At the optB88-vdW//rev-vdW-DF2 level, an adlayer of acac on Rh(111) (1.01 nm² cell, acac: acetylacetonate) (remark: not checked against measurements) shows an adlayer formation energy per adsorbate at 1.0 nm⁻², from CH4(g), H2O(g) and H2(g) of 4.01 eV, an adlayer formation energy per adsorbate at 2.0 nm⁻², from CH4(g), H2O(g) and H2(g) of 3.90 eV, an adlayer formation energy per adsorbate at 3.0 nm⁻², from CH4(g), H2O(g) and H2(g) of 4.19 eV, an adlayer formation energy per adsorbate at 4.0 nm⁻², from CH4(g), H2O(g) and H2(g) of 4.62 eV and an adlayer formation energy per adsorbate at 5.0 nm⁻², from CH4(g), H2O(g) and H2(g) of 4.92 eV.